First-principles data

rev-vdW-DF2//r2SCAN+rVV10 predicts that the reaction HBr(g) → Br(surface) + 1/2 H2(g) on initially bare Si(111), with adatoms and rest atoms (2×2), after adsorbing 11.7 Br per nm² (1.53 nm² cell) (remark: r2SCAN+rVV10 missed its lab check on metals; a rebuilt layer, which a real surface needn't reach; this coverage is unstable against its neighbours, or a lower structure was missed) has an integral reaction energy at this coverage, averaged from zero coverage of -1.19 eV. RPBE//r2SCAN+rVV10 gives the reaction O(g) → O(surface) on O-covered (23.0 per nm²) rearranged C54-TiSi₂(001), starting from the bare surface (cell area 1.57 nm²) (remark: not checked against measurements; a rebuilt layer, which a real surface needn't reach) an integral reaction energy at this coverage, averaged from zero coverage of -6.57 eV. RPBE//r2SCAN+rVV10 gives the reaction HCl(g) → HCl(surface, split or whole) on initially bare bixbyite Y2O3(111), after adsorbing 9.3 HCl per nm² (1.94 nm² cell) (remark: not checked against measurements; a rebuilt layer, which a real surface needn't reach) an average reaction energy from 6.2 per nm² to this coverage of -0.27 eV. RPBE//r2SCAN+rVV10 gives the reaction N(surface) + 3 HF(g) → 3 F(surface) + NH3(g) on initially clean NbN(100) with 5.2 nm⁻² of N replaced, each by 3 F (cell area 0.78 nm²) (remark: not checked against measurements; a rebuilt layer, which a real surface needn't reach; the slab may be too thin) an integral reaction energy at this coverage, averaged from zero coverage of -2.50 eV and an average reaction energy from 2.6 per nm² to this coverage of -2.03 eV. r2SCAN+rVV10 predicts that the reaction HF(g) → HF(surface, split or whole) on surface-fluorinated rutile-type GeO₂(110) with initial F densities of 5.6 nm⁻² (terminal) and 5.6 nm⁻² (bridging), after HF adsorption to 0.9 nm⁻² (cell area 1.07 nm²) (remark: not checked against measurements; sensitive to the slab's thickness) has an integral reaction energy at this coverage, averaged from zero coverage of -0.35 eV. r2SCAN+rVV10 predicts that the reaction H2S(g) → S(surface) + H2(g) on rhodium (100) surface, bare before adsorption, with 7.0 × 10¹⁴ S atoms/cm² adsorbed (cell area 1.15 nm²) (remark: this method missed its lab check; its electronic state is in doubt; r2SCAN+rVV10's magnetism here may be an artefact) has an integral reaction energy at this coverage, averaged from zero coverage of -2.97 eV. rev-vdW-DF2//r2SCAN+rVV10 predicts that the reaction 1/2 I2(g) → I(surface) on initially bare Ir(100), after adsorbing 3.4 I per nm² (1.18 nm² cell) (remark: r2SCAN+rVV10 missed its lab check) has an integral reaction energy at this coverage, averaged from zero coverage of -2.32 eV and an average reaction energy from 0.9 per nm² to this coverage of -2.28 eV. RPA@PBEsol//r2SCAN+rVV10 gives the reaction O(surface) + 2 HBr(g) → 2 Br(surface) + H2O(g) on Br-substituted m-WO₃(001), initially bare, with 1.8 O per nm² removed and 2 Br added for each (cell area 1.08 nm²) (remark: not checked against measurements) an integral reaction energy at this coverage, averaged from zero coverage of -0.61 eV. RPBE//r2SCAN+rVV10 predicts that the reaction HF(g) → HF(surface, split or whole) on Ge(100)-(2×1), with one H on each dimer atom, after adsorbing 1.6 HF per nm² (1.28 nm² cell) (remark: r2SCAN+rVV10 missed its lab check on metals; a rebuilt layer, which a real surface needn't reach) has an integral reaction energy at this coverage, averaged from zero coverage of -0.12 eV and an average reaction energy from 0.8 per nm² to this coverage of -0.22 eV. RPBE//r2SCAN+rVV10 predicts that the reaction N(surface) + H2O(g) + 1/2 H2(g) → O(surface) + NH3(g) on initially bare ZrN(100), after replacing 2.4 N per nm² by O (0.84 nm² cell) (remark: not checked against measurements) has an integral reaction energy at this coverage, averaged from zero coverage of -0.27 eV and an average reaction energy from 1.2 per nm² to this coverage of -0.21 eV. r2SCAN+rVV10 gives the reaction H(g) → H(surface) on H/GaAs(110) with 17.7 H atoms nm⁻² adsorbed on the originally clean surface (cell area 1.35 nm²) (remark: this method missed its lab check on metals; a rebuilt layer, which a real surface needn't reach) an integral reaction energy at this coverage, averaged from zero coverage of -2.23 eV. r2SCAN+rVV10 gives the reaction HBr(g) → HBr(surface, split or whole) on HBr-adsorbed Cu₂O(111) (surface density 0.8 HBr nm⁻², no preadsorbed species) (cell area 1.24 nm²) (remark: not checked against measurements; a rebuilt layer, which a real surface needn't reach; its electronic state is in doubt) an integral reaction energy at this coverage, averaged from zero coverage of -2.51 eV. rev-vdW-DF2//r2SCAN+rVV10 gives the reaction N(surface) + 3/2 Br2(g) → 3 Br(surface) + 1/2 N2(g) on rearranged form of bare β-Si3N4(0001), after replacing 2.0 N per nm² by 3 Br each (1.50 nm² cell) (remark: not checked against measurements; a rebuilt layer, which a real surface needn't reach; its edge-sharing tetrahedra may be unusually reactive) an integral reaction energy at this coverage, averaged from zero coverage of -7.33 eV. RPBE//r2SCAN+rVV10 predicts that the reaction 1/2 N2(g) → N(surface) on molybdenum (211) surface, bare before adsorption, with 2.1 × 10¹⁴ N atoms/cm² adsorbed (cell area 0.97 nm²) (remark: r2SCAN+rVV10 missed its lab check; its electronic state is in doubt; r2SCAN+rVV10's magnetism here may be an artefact) has an integral reaction energy at this coverage, averaged from zero coverage of -1.10 eV and an average reaction energy from 1.0 per nm² to this coverage of -1.18 eV. (RPA+rSE)@PBEsol//r2SCAN+rVV10 predicts that the reaction HF(g) → HF(surface, split or whole) on 4H-SiC(0001̄) terminated by one H per top-layer C atom, after adsorption of 6.1 HF nm⁻² (cell area 0.98 nm²) (remark: r2SCAN+rVV10 missed its lab check on metals; a rebuilt layer, which a real surface needn't reach; on the hexagonally stacked one of this polytype's two terraces) has an integral reaction energy at this coverage, averaged from zero coverage of -1.31 eV. RPBE//r2SCAN+rVV10 predicts that the reaction O(surface) + F2(g) → 2 F(surface) + 1/2 O2(g) on fluorinated monoclinic HfO2(001), with 7.6 bridging F per nm², after replacing 3.8 O per nm² by 2 F each (1.05 nm² cell) (remark: not checked against measurements; the starting surface has a lower form) has an integral reaction energy at this coverage, averaged from zero coverage of -4.31 eV.